First-principles data

PBEsol on r²SCAN geometries run on Si(100)-(2×1), with one Cl on each dimer atom, one impact of a neutral 25 eV H atom, incident along the normal, aimed at a point 0.1 Å from the highest Si atom, on a line that passes 0.75 Å from Cl 1.9 Å above the top and 0.10 Å from Si at the top, slab at 0 K, at the moment of the greatest force on the projectile (remark: not checked against measurements; one trajectory, not a mean) finished: potential energy (relative to the slab at rest and the projectile far away) = 14.25 eV
PBEsol on r²SCAN geometries run on free h-BN monolayer in vacuum, one impact of a neutral 5 eV H atom, incident along the normal, aimed at a point 0.1 Å from the highest B atom, on a line that passes 0.10 Å from B at the top and 1.38 Å from N at the top, slab at 0 K, at the moment of the greatest force on the projectile (remark: not checked against measurements; one trajectory, not a mean) finished: potential energy (relative to the slab at rest and the projectile far away) = 4.53 eV
PBEsol on r²SCAN geometries run on α-quartz SiO2(0001) with 9.7 geminal silanols per nm² and an OH-for-F exchange density of 6.3 nm⁻², one impact of a neutral 25 eV Ar atom, incident along the normal, on a line that passes 0.42 Å from F at the top and 1.70 Å from H 0.1 Å below the top, slab at 0 K, at the moment of the greatest force on the projectile (remark: not checked against measurements; one trajectory, not a mean) finished: potential energy (relative to the slab at rest and the projectile far away) = 8.97 eV
RPBE on r²SCAN geometries run on adsorbate-free monoclinic HfO2(-111), one impact of a neutral 25 eV N atom, incident along the normal, on a line that passes 0.80 Å from O 1.2 Å below the top and 1.59 Å from Hf 1.2 Å below the top, slab at 0 K, at the moment of the greatest force on the projectile (remark: not checked against measurements; one trajectory, not a mean) finished: potential energy (relative to the slab at rest and the projectile far away) = 9.59 eV
r²SCAN run on clean (110)-oriented molybdenum surface, one impact of a neutral 75 eV Ar atom, incident along the normal, on a line that passes 0.87 Å from Mo at the top and 0.84 Å from Mo 2.1 Å below the top, slab at 0 K, at the moment of the greatest force on the projectile (remark: not checked against measurements; one trajectory, not a mean) finished: potential energy (relative to the slab at rest and the projectile far away) = 33.66 eV
r²SCAN+rVV10 on r²SCAN geometries run on clean amorphous Al2O3 surface, one impact of a neutral 35 eV Ar atom, incident along the normal, aimed at a point 0.1 Å from the middle of the widest gap between the top atoms, on a line that passes 0.60 Å from O 1.6 Å below the top and 1.78 Å from Al 1.7 Å below the top, slab at 0 K, at the moment of the greatest force on the projectile (remark: not checked against measurements; one trajectory, not a mean; a learned potential made the glass) finished: potential energy (relative to the slab at rest and the projectile far away) = 10.68 eV